amorphous SiC:H dielectric whose H atomic fraction is 42% (represented by Si40C44H60), reaction Si-H + H2S → Si-SH + H2 of one molecule with one Si-H bond, site-averaged over 3 representative bonds | r2SCAN on r2SCAN+rVV10 geometries (remark: barely checked against measurements; the glass is a bond-switching model; probably about 0.2 eV too low, to judge by coupled cluster on molecules) | reaction barrier measured from the free molecule and the empty glass: 2.88 eV | energy barrier relative to the most stable pre-reaction complex at the bond: 2.35 eV
amorphous-phase InGaZnO4, reaction Ga-O + NH3 → Ga-NH2 + H-O of one molecule with one Ga-O bond, attack at Ga with 4 O nearest neighbors, breaking a typical 1.84 Å bond to O, which has 2 Ga and 1 Zn neighbors and bond angles of 111° and 113° with that bond | rev-vdW-DF2 on r2SCAN+rVV10 geometries (remark: barely checked against measurements; a learned potential made the glass; other bonds change too; probably about 0.2 eV too low, to judge by coupled cluster on molecules; the search is unsure in glasses with a metal; the attacked bond doesn't fully break) | reaction barrier measured from the free molecule and the empty glass: 2.87 eV
amorphous-phase WO3, reaction W-O + HCl → W-Cl + H-O of one molecule with one W-O bond, representative 1.69 Å W–O bond, attacked W with 5 O neighbours, leaving O with 1 W neighbours | r2SCAN on r2SCAN+rVV10 geometries (remark: barely checked against measurements; a learned potential made the glass; its cells are open ones, with large voids; probably about 0.2 eV too low, to judge by coupled cluster on molecules; the search is unsure in glasses with a metal; the attacked bond doesn't fully break) | reaction barrier measured from the free molecule and the empty glass: 0.84 eV | energy barrier relative to the most stable pre-reaction complex at the bond: 0.50 eV
amorphous-phase GeS2, reaction S-S + H2 → S-H + H-S of one molecule with one S-S bond, at one 2.06 Å bond picked for a low transition state, for a low product and as typical, with the attacked S bonded to 1 S and 1 Ge, and the leaving S to 1 S and 1 Ge at an angle of 101° to the bond | r2SCAN+rVV10 (remark: barely checked against measurements; a learned potential made the glass; other bonds change too; probably about 0.2 eV too low, to judge by coupled cluster on molecules) | reaction barrier measured from the free molecule and the empty glass: 2.01 eV | energy barrier relative to the most stable pre-reaction complex at the bond: 2.11 eV